Calculated properties

Crystal & Space group & System & Method & Remark & Result \\
\hline
wurtzite GaN & - & V$_\text{N}$-Sc$_\text{Ga}$ complex, q = +1 & r2SCAN & the vacancy's electrons may be shared out unevenly & Bader charge of Ga (mean over 3 atoms 2.4 Å from the defect's centre) 1.16 e; Bader charge of N (one atom 2.5 Å from the defect's centre) -1.66 e; Bader charge of N (mean over 2 atoms 2.6 Å from the defect's centre) -1.65 e; Bader charge of N (one atom 2.9 Å from the defect's centre) -1.60 e; Bader charge of N (mean over 4 atoms 3.3 Å from the defect's centre) -1.59 e; Bader charge of Ga (mean over 2 atoms 3.4 Å from the defect's centre) 1.61 e \\
zinc-blende GaAs & F-43m & Si on As's site next to interstitial Li, charge 0 & r2SCAN & - & Bader charge of Ga (mean over 3 atoms 2.3 Å from the defect's centre) 0.46 e; Bader charge of As (mean over 3 atoms 3.2 Å from the defect's centre) -0.81 e; Bader charge of Ga (one atom 3.6 Å from the defect's centre) 0.54 e; Bader charge of Ga (mean over 3 atoms 3.8 Å from the defect's centre) 0.63 e; Bader charge of As (one atom 4.2 Å from the defect's centre) -0.66 e; Bader charge of As (mean over 3 atoms 5.0 Å from the defect's centre) -0.67 e \\
interstitially incorporated Ga in amorphous W$_4$N & - & relaxed from the largest voids, site-averaged & r2SCAN & a learned potential made the glass & Bader charge of Ga (at the easiest hop's saddle) -0.09 e; Bader volume of Ga (at the easiest hop's saddle) 13.5 Å³; magnetic moment of Ga (at the easiest hop's saddle) 0 μB; distance from Ga to its nearest atom (at the easiest hop's saddle) 2.29 Å \\
Si$_{0.5}$Ge$_{0.5}$(100)(2×1) surface with one hydrogen atom bonded to each end of every dimer & - & Ga atom (in Cl3Ga; bonded to 3 Cl, and to Ge of the surface) of reacted GaCl3 (inserted into a surface Ge-Si bond), surface coverage 0.82 nm⁻² & r2SCAN on r2SCAN+rVV10 geometries & one random arrangement of the alloy; other products may be lower & Bader charge of Ga (ground state) 1.17 e; Bader charge of Ga (with the core hole, counting its charge) 1.28 e; adsorbate's gain of Bader electrons with the core hole (which overstates the charge transfer) 0.55 \\